DFT results

Ga occupying the Si site at the SiO2/Si(111) boundary, abrupt model, 0.49×10¹⁴ per cm²; r2SCAN meta-GGA (remark: a nearly equal site gives another shift; an idealized interface; this method failed its lab check); segregation energy (from the interior of Si) -0.23 eV
Na as an interstitial at the interface of SiO2 on Si0.75Ge0.25(001), 1.66×10¹⁴ per cm²; HSE06 hybrid DFT (remark: a lone dopant may differ; an idealized interface; this method failed its lab check); segregation energy (from the interior of Si0.75Ge0.25) -2.08 eV